First-principles data

optB88-vdW on rev-vdW-DF2 geometries run on clean RuAl(110) surface, ordered monolayer of the carboxylic acid C7HF5O2 (R-COOH → RCOO* + ½ H2, R = pentafluorophenyl) (remark: not checked against measurements; r2SCAN+rVV10's magnetism here may be an artefact; a small difference, which magnifies errors) finished: reaction energy per added molecule (on going from 2.66 to 3.19 per nm², negative if favourable) = -2.9 eV, reaction energy per added molecule (on going from 3.19 to 3.99 per nm², negative if favourable) = -2.5 eV
rev-vdW-DF2 run on bare monoclinic ZrO2(001), ordered monolayer of the phosphonic acid C12H27O3P (R-PO(OH)2 → RPO3H* + H*, R = dodecyl, H* on a surface anion) (remark: not checked against measurements; the surface may rebuild to a lower form; a small difference, which magnifies errors; at one density or more, includes a rearrangement of the surface; at one density or more, protons moved, so the layer isn't quite the equation's product) finished: reaction energy per added molecule (on going from 2.48 to 3.73 per nm², negative if favourable) = -3.6 eV
BEEF-vdW on rev-vdW-DF2 geometries run on bare AlN(10-10), ordered monolayer of the alcohol C18H38O (R-OH → RO* + H*, R = octadecyl, H* on a surface anion) (remark: not checked against measurements; a small difference, which magnifies errors) finished: reaction energy per added molecule (on going from 2.59 to 3.24 per nm², negative if favourable) = -4.3 eV, reaction energy per added molecule (on going from 3.24 to 4.32 per nm², negative if favourable) = -3.5 eV
optB88-vdW on rev-vdW-DF2 geometries run on bare monoclinic HfO2(001), ordered monolayer of the phosphonic acid C6H2F5O3P (R-PO(OH)2 → RPO3H* + H*, R = pentafluorophenyl, H* on a surface anion) (remark: not checked against measurements; the surface may rebuild to a lower form; a small difference, which magnifies errors; at one density or more, protons moved, so the layer isn't quite the equation's product; at one density or more, includes a rearrangement of the surface; at one density or more, the reference surface relaxed to a lower form) finished: reaction energy per added molecule (on going from 1.90 to 2.53 per nm², negative if favourable) = -3.2 eV
BEEF-vdW on rev-vdW-DF2 geometries run on adsorbate-free rutile-type SnO2(110), ordered monolayer of the thiol C6H6S (R-SH → RS* + H*, R = phenyl, H* on a surface anion) (remark: not checked against measurements; sensitive to the slab's thickness; a small difference, which magnifies errors) finished: reaction energy per added molecule (on going from 2.33 to 3.11 per nm², negative if favourable) = -0.7 eV, reaction energy per added molecule (on going from 3.11 to 4.66 per nm², negative if favourable) = 0.3 eV
BEEF-vdW on rev-vdW-DF2 geometries run on bare β-Mo2N(001), ordered monolayer of the carboxylic acid C9H18O2 (R-COOH → RCOO* + ½ H2, R = octyl) (remark: not checked against measurements; r2SCAN+rVV10's magnetism here may be an artefact; the uncoated surface has a lower, rebuilt form; a small difference, which magnifies errors) finished: reaction energy per added molecule (on going from 3.69 to 5.54 per nm², negative if favourable) = -2.2 eV
r²SCAN+rVV10 on rev-vdW-DF2 geometries run on bare Al(111), ordered monolayer of the sulfonic acid C10H5F17O3S (R-SO3H → RSO3* + ½ H2, R = 1H,1H,2H,2H-perfluorodecyl) (remark: not checked against measurements; a thicker slab binds a little more weakly; a small difference, which magnifies errors) finished: reaction energy per added molecule (on going from 2.42 to 2.90 per nm², negative if favourable) = -2.9 eV, reaction energy per added molecule (on going from 2.90 to 3.63 per nm², negative if favourable) = -4.0 eV
rev-vdW-DF2 run on pristine (10-10) facet of Ru, ordered monolayer of the amine C6H7N (R-NH2 → RNH2*, R = phenyl) (remark: not checked against measurements; a small difference, which magnifies errors; at one density or more, a ring has leant over, and binds through its carbons) finished: reaction energy per added molecule (on going from 3.49 to 4.36 per nm², negative if favourable) = 0.0 eV
BEEF-vdW on rev-vdW-DF2 geometries run on pristine (111) facet of Rh, ordered monolayer of the phosphonic acid C6H6F9O3P (R-PO(OH)2 → RPO3H* + ½ H2, R = 1H,1H,2H,2H-perfluorohexyl) (remark: not checked against measurements; a small difference, which magnifies errors) finished: reaction energy per added molecule (on going from 2.30 to 2.68 per nm², negative if favourable) = -3.0 eV, reaction energy per added molecule (on going from 2.68 to 3.22 per nm², negative if favourable) = -1.2 eV
optB88-vdW on rev-vdW-DF2 geometries run on adsorbate-free rutile-type TiO2(110), ordered monolayer of the phosphonic acid C11H23O3P (R-PO(OH)2 → RPO3H* + H*, R = undec-10-enyl, H* on a surface anion) (remark: not checked against measurements; sensitive to the slab's thickness; a small difference, which magnifies errors; at one density or more, protons moved, so the layer isn't quite the equation's product) finished: reaction energy per added molecule (on going from 2.61 to 3.49 per nm², negative if favourable) = -2.9 eV
r²SCAN+rVV10 on rev-vdW-DF2 geometries run on clean GaN(10-10) surface, ordered monolayer of the phosphonic acid C2H7O3P (R-PO(OH)2 → RPO3H* + H*, R = ethyl, H* on a surface anion) (remark: not checked against measurements; a small difference, which magnifies errors; at one density or more, protons moved, so the layer isn't quite the equation's product) finished: reaction energy per added molecule (on going from 2.43 to 3.04 per nm², negative if favourable) = -6.3 eV, reaction energy per added molecule (on going from 3.04 to 4.06 per nm², negative if favourable) = -1.8 eV
BEEF-vdW on rev-vdW-DF2 geometries run on bare RuO2(110), ordered monolayer of the carboxylic acid C7H6O2 (R-COOH → RCOO* + H*, R = phenyl, H* on a surface anion) (remark: not checked against measurements; r2SCAN+rVV10's magnetism here may be an artefact; a small difference, which magnifies errors; at one density or more, not every molecule is bonded to the surface; at one density or more, protons moved, so the layer isn't quite the equation's product; at one density or more, without spin, though the layer may be magnetic) finished: reaction energy per added molecule (on going from 3.40 to 5.10 per nm², negative if favourable) = -0.7 eV
BEEF-vdW on rev-vdW-DF2 geometries run on clean h-La2O3(0001) surface, ordered monolayer of the amine C10H6F17N (R-NH2 → RNH2*, R = 1H,1H,2H,2H-perfluorodecyl) (remark: not checked against measurements; a small difference, which magnifies errors) finished: reaction energy per added molecule (on going from 2.49 to 2.99 per nm², negative if favourable) = -2.1 eV, reaction energy per added molecule (on going from 2.99 to 3.74 per nm², negative if favourable) = -1.2 eV
r²SCAN+rVV10 on rev-vdW-DF2 geometries run on bare tetragonal SrTiO3(001), TiO2-ended, ordered monolayer of the phosphonic acid C8H19O3P (R-PO(OH)2 → RPO3H* + H*, R = octyl, H* on a surface anion) (remark: not checked against measurements; a small difference, which magnifies errors; at one density or more, a proton has passed between the heads, so the equation gives their average form) finished: reaction energy per added molecule (on going from 3.30 to 4.95 per nm², negative if favourable) = -1.9 eV
r²SCAN+rVV10 on rev-vdW-DF2 geometries run on clean MgO(100) surface, ordered monolayer of the phosphonic acid C4H11O3P (R-PO(OH)2 → RPO3H* + H*, R = butyl, H* on a surface anion) (remark: not checked against measurements; a small difference, which magnifies errors; at one density or more, protons moved, so the layer isn't quite the equation's product; at one density or more, the molecules pull a cation off the surface, and may etch it) finished: reaction energy per added molecule (on going from 3.79 to 4.55 per nm², negative if favourable) = -5.0 eV
BEEF-vdW on rev-vdW-DF2 geometries run on bare rutile GeO2(110), ordered monolayer of the amine C10H6F17N (R-NH2 → RNH2*, R = 1H,1H,2H,2H-perfluorodecyl) (remark: not checked against measurements; sensitive to the slab's thickness; a small difference, which magnifies errors) finished: reaction energy per added molecule (on going from 2.24 to 2.80 per nm², negative if favourable) = -2.2 eV, reaction energy per added molecule (on going from 2.80 to 3.74 per nm², negative if favourable) = -0.7 eV
rev-vdW-DF2 run on pristine (110) facet of W, ordered monolayer of the phosphonic acid C11H23O3P (R-PO(OH)2 → RPO3H* + ½ H2, R = undec-10-enyl) (remark: not checked against measurements; a small difference, which magnifies errors) finished: reaction energy per added molecule (on going from 3.54 to 4.04 per nm², negative if favourable) = -3.8 eV, reaction energy per added molecule (on going from 4.04 to 4.72 per nm², negative if favourable) = -4.7 eV
BEEF-vdW on rev-vdW-DF2 geometries run on pristine (0001) facet of Co, ordered monolayer of the phosphonic acid C12H24F3O3P (R-PO(OH)2 → RPO3H* + ½ H2, R = 12,12,12-trifluorododecyl) (remark: not checked against measurements; a small difference, which magnifies errors) finished: reaction energy per added molecule (on going from 3.17 to 3.81 per nm², negative if favourable) = -1.6 eV, reaction energy per added molecule (on going from 3.81 to 4.76 per nm², negative if favourable) = -2.2 eV
BEEF-vdW on rev-vdW-DF2 geometries run on pristine (110) facet of Ta, ordered monolayer of the phosphonic acid C7H9O3P (R-PO(OH)2 → RPO3H* + ½ H2, R = benzyl) (remark: not checked against measurements; a small difference, which magnifies errors) finished: reaction energy per added molecule (on going from 3.72 to 4.35 per nm², negative if favourable) = -2.0 eV, reaction energy per added molecule (on going from 4.35 to 5.21 per nm², negative if favourable) = 2.0 eV
r²SCAN+rVV10 on rev-vdW-DF2 geometries run on clean NiAl(110) surface, ordered monolayer of the amine C10H6F17N (R-NH2 → RNH2*, R = 1H,1H,2H,2H-perfluorodecyl) (remark: not checked against measurements; a small difference, which magnifies errors) finished: reaction energy per added molecule (on going from 2.47 to 2.89 per nm², negative if favourable) = -2.0 eV, reaction energy per added molecule (on going from 2.89 to 3.46 per nm², negative if favourable) = -1.2 eV
rev-vdW-DF2 run on pristine (111) facet of Ir, ordered monolayer of the thiol C6H5F9S (R-SH → RS* + ½ H2, R = 1H,1H,2H,2H-perfluorohexyl) (remark: not checked against measurements; a thicker slab probably binds a little more strongly; a small difference, which magnifies errors) finished: reaction energy per added molecule (on going from 2.24 to 2.62 per nm², negative if favourable) = -2.6 eV, reaction energy per added molecule (on going from 2.62 to 3.14 per nm², negative if favourable) = -1.8 eV
r²SCAN+rVV10 on rev-vdW-DF2 geometries run on pristine (100) facet of Cu, ordered monolayer of the phosphonic acid C2H7O3P (R-PO(OH)2 → RPO3H* + ½ H2, R = ethyl) (remark: not checked against measurements; a small difference, which magnifies errors) finished: reaction energy per added molecule (on going from 3.94 to 4.51 per nm², negative if favourable) = -2.8 eV
r²SCAN+rVV10 on rev-vdW-DF2 geometries run on hydroxylated α-Al2O3(0001) surface with 15.3 bridging OH groups per nm², ordered monolayer of the silanetriol C11H24O3Si (O-H* + R-Si(OH)3 → O-Si(OH)2R* + H2O, R = undec-10-enyl) (remark: not checked against measurements; the silanes aren't cross-linked; a small difference, which magnifies errors) finished: reaction energy per added molecule (on going from 3.41 to 5.11 per nm², negative if favourable) = -0.1 eV
r²SCAN+rVV10 on rev-vdW-DF2 geometries run on pristine (111) facet of Pt, ordered monolayer of the amine C4H11N (R-NH2 → RNH2*, R = butyl) (remark: not checked against measurements; a small difference, which magnifies errors) finished: reaction energy per added molecule (on going from 3.75 to 4.28 per nm², negative if favourable) = -0.6 eV, reaction energy per added molecule (on going from 4.28 to 5.00 per nm², negative if favourable) = -1.1 eV
rev-vdW-DF2 run on clean TiN(100) surface, ordered monolayer of the phosphonic acid C18H39O3P (R-PO(OH)2 → RPO3H* + ½ H2, R = octadecyl) (remark: not checked against measurements; a small difference, which magnifies errors) finished: reaction energy per added molecule (on going from 3.20 to 3.74 per nm², negative if favourable) = -4.6 eV, reaction energy per added molecule (on going from 3.74 to 4.48 per nm², negative if favourable) = -5.0 eV
optB88-vdW on rev-vdW-DF2 geometries run on pristine (111) facet of Au, ordered monolayer of the phosphonic acid C10H6F17O3P (R-PO(OH)2 → RPO3* + H2, R = 1H,1H,2H,2H-perfluorodecyl) (remark: not checked against measurements; without the herringbone reconstruction; a small difference, which magnifies errors) finished: reaction energy per added molecule (on going from 2.29 to 2.75 per nm², negative if favourable) = -0.6 eV, reaction energy per added molecule (on going from 2.75 to 3.43 per nm², negative if favourable) = -0.1 eV
rev-vdW-DF2 run on adsorbate-free monoclinic WO3(001) surface, ordered monolayer of the thiol C11H25NS (R-SH → RS* + H*, R = 11-aminoundecyl, H* on a surface anion) (remark: not checked against measurements; a small difference, which magnifies errors; at one density or more, protons moved, so the layer isn't quite the equation's product) finished: reaction energy per added molecule (on going from 1.84 to 3.69 per nm², negative if favourable) = -1.9 eV
optB88-vdW on rev-vdW-DF2 geometries run on bare β-Ga2O3(010), ordered monolayer of the amine C12H27N (R-NH2 → RNH2*, R = dodecyl) (remark: not checked against measurements; the uncoated surface has a lower, rebuilt form; a small difference, which magnifies errors; at one density or more, includes a rearrangement of the surface) finished: reaction energy per added molecule (on going from 1.46 to 2.91 per nm², negative if favourable) = -2.7 eV, reaction energy per added molecule (on going from 2.91 to 4.37 per nm², negative if favourable) = -2.7 eV